Calculated properties

We ran DFT (PBE) on the 3R-AgInO2 (10-10) surface (slab thickness = 3.9 Å) and found that its mean nearest-neighbour (NN) spacing is 2.049 Å, its extent of the slab's atomic coordinates along the surface normal is 2.967 Å and its shortest nearest-neighbor distance is 1.955 Å.
We ran DFT (PBEsol) on the (0001) surface of TiTa2 (P-3m1) (14.1 Å film) and found that its specific surface energy is 3.0 J/m2.
We ran DFT-LDA on the CoNi2Si6 (100) surface (Immm) (slab thickness = 3.8 Å) (remark: doubtful) and found that its D(E) averaged from about 0.2 eV below to about 0.2 eV above E_F is 0.325 states/eV per atom.
We ran SCAN on the Ga2PAs (100) surface (C2/m) (slab thickness = 13.1 Å) and found that its E_vac − E_VBM is 4.8 eV.
We ran DFT-LDA on the NiCu3 (11-20) surface (R-3m) (slab thickness = 3.7 Å) and found that its mean nearest-neighbour (NN) spacing is 2.360 Å, its extent of the slab's atomic coordinates along the surface normal is 2.377 Å and its shortest nearest-neighbor distance is 2.208 Å.
When the neutral H interstitial in TaWSe4 (P-3m1) (cell size N_atoms = 36) is calculated with r2SCAN+D3(BJ), the D(E) averaged from about 0.4 eV below to about 0.4 eV above E_F is 0.406 states/eV per atom.
We ran DFT (PBE) on a neutral As-site vacancy (site 1 of 2) in B3As2Sb (P3m1) (cell size N_atoms = 24) and found that its total spin magnetic moment of the cell is 1 μB and its maximum local spin moment is 0.289 μB.
When a neutral In vacancy (site 6 of 6) in In6AlP2As5 (P1) (28-atom cell) is calculated with PBE+D3(BJ) (remark: doubtful), the total spin magnetic moment of the cell is 0.444 μB and the maximum local spin moment is 0.279 μB.
When the Cu2InGaO4 (10-10) surface (P-3m1) (slab thickness = 8.2 Å) is calculated with DFT (PBEsol), the electron affinity is 4.7 eV.
We ran r2SCAN meta-GGA on Ni3S4 (I41/amd) and found that its D(E) averaged from about 0.4 eV below to about 0.4 eV above E_F is 0.512 states/eV per atom.
Measurements on MgSe (phase not stated) find a density of 4.21 g/cm³. We ran DFT (PBEsol) on zincblende MgSe and found that its lattice parameter along the a axis is 5.936 Å, its density is 3.280 g/cm^3, its mean nearest-neighbour (NN) spacing is 2.570 Å and its shortest nearest-neighbor distance is 2.570 Å.
We ran optB88-vdW on a Se-on-Te substitution in vacancy-ordered double perovskite Cs2TeI6 (1 of 4 replaced) and found that its energy of substitution is 0.7 eV.
When W2MoS5Se (Cm) is calculated with PBE+D3(BJ), the calculated lowest direct band-gap energy E_dir is 1.124 eV.
When the (010) surface of H-LaBO3 (P21/m) (7.7 Å film) is calculated with DFT-LDA, the E_vac − E_VBM is 6.4 eV.
We ran DFT (PBEsol) on Tl2TiF6 (P-3m1) and found that its ΔH_f is -2.7 eV atom⁻¹.
We ran HSE06@PBE on a (001) film of GaN (about 8 Å thick, with Al for the outermost Ga) and found that its E_vac − E_VBM is 5.7 eV.
When a two-dimensional structure of PbSnO2 (P4mm) (2-layer) is calculated with PBE0@PBE (remark: doubtful), the E_vac − E_VBM is 6.3 eV.
We ran DFT (PBEsol) on Mg3Sb2 (Pn-3m) and found that its electron band mass is 0.22 m0.
When CdHfCl6 (R-3m) is calculated with HSE06@PBE, the calculated energy band gap is 5.4 eV.
When Sc3Ga2B4Al3N12 (P3) is calculated with r2SCAN meta-GGA (remark: doubtful: the cell and its end members may not have kept one structure), the mixing enthalpy with respect to P3m1 ScGa2AlN4 and P3m1 ScB2AlN4 is -12.75 meV per atom.
We ran DFT (PBEsol) on the B20 FeSi (001) surface (slab thickness = 8.8 Å) (remark: doubtful) and found that its specific surface energy is 2.7 J/m2.
We ran HSE06@PBE on a Se-on-S substitution (site 2 of 6) in HgZnS2 (P3m1) (1 of 18 replaced) and found that its calculated largest gap near E_F is 0.968 eV and its calculated energy gap between occupied and unoccupied states is 0.968 eV.
We ran DFT (PBEsol) on the (11-20) surface of CaMgSi (P-6m2) (6.9 Å film) and found that its mean nearest-neighbour (NN) spacing is 2.771 Å, its extent of the slab's atomic coordinates along the surface normal is 5.019 Å and its shortest nearest-neighbor distance is 2.603 Å.
We ran DFT-LDA on the MgHgS2 (11-20) surface (R3m) (slab thickness = 4.1 Å) and found that its electron affinity is 3.8 eV.
We ran PET-OMAD-S (machine-learned potential) on AuCuSb2 (P-3m1) (remark: without LO-TO splitting) and found that its ω_max(Γ) is 195 cm⁻¹.
We ran DFT (PBE) on the Y2CdZrO6 (001) surface (P21/c) (slab thickness = 5.8 Å) and found that its electron affinity is 3.7 eV.
We ran DFT (PBE) on Sr2TiNbO6 (Fm-3m) and found that its ΔH_f is -3.0 eV atom⁻¹.
When a Ge-on-Sb substitution in hexagonal Na3Sb (1 of 6 replaced) is calculated with r2SCAN meta-GGA, the lattice parameter along the a axis is 5.296 Å, the c lattice constant is 9.505 Å, the doped-site bond distance d_avg, averaged over the 11 nearest neighbours is 3.251 Å and the lattice volume change on a per-atom basis is -1.164 %.
When the neutral B interstitial in C49 ZrSi2 (cell size N_atoms = 30) is calculated with r2SCAN meta-GGA, the D(E) averaged from about 0.4 eV below to about 0.4 eV above E_F is 0.349 states/eV per atom.
When the (100) surface of beta-Sn (I41/amd) (17.8 Å film) is calculated with DFT-LDA (remark: doubtful: the k-mesh, or the interpolation on it, may be too coarse), the D(E) averaged from about 0.2 eV below to about 0.2 eV above E_F is 0.518 states/eV per atom.
We ran CHGNet 0.3.0 (machine-learned potential) on the TaVO5 (010) surface (P21/m) (slab thickness = 7.4 Å) and found that its specific surface energy is 0.4 J/m2.
We ran DFT (PBEsol) on Sb substituting for Si (site 3 of 3) in MoSi3C4 (P3m1) (1 in 12) and found that its D(E) averaged from about 0.4 eV below to about 0.4 eV above E_F is 0.328 states/eV per atom.